DFT results

crystal & symmetry & case & functional & DOS near EF (about ±0.4 eV) [states/eV per atom] \\
\hline
orthorhombic IrCu₅Al₆ & Pmmm & neutral V_Cu defect (next to 8 Al and 6 Cu), 24-atom host supercell & r2SCAN & 0.237 \\
LuPdIn & P-62m & Sn substituting for In, 16.7% Sn & r2SCAN & 0.481 \\